Computed values

La on Zr's site next to a vacancy of O in monoclinic ZrO2 [P21/c] (charge +2, spin 1/2, on the O site with 3 Zr at a mean 2.09 Å, about C1 symmetry, nucleus: Zr with 6 O at 1.98 to 2.15 Å, 2.15 Å from the atom with the most spin) was studied in r²SCAN on HSE06 geometries (remark: the isotropic part is numerically unsure by about 3 MHz; the isotropic part lacks core polarization; in a test radical the isotropic part was over 25% off the all-electron value), where its isotropic hyperfine parameter a for zirconium-91 equals 11.9 MHz.
Nb diffusion by exchange with a vacancy in ZrB₂ [P6/mmm, hexagonal] (on Zr's site, paired with a vacancy of Zr) was studied in RPBE on r²SCAN geometries (remark: not checked against measurements; activation energies built on it missed their lab check), where its migration barrier within the (001) plane equals 6.51 eV, its E_m (3D), upper bound equals 8.00 eV and its highest transition-state energy among the impurity hops, referenced to the ground-state impurity–vacancy complex equals 6.51 eV.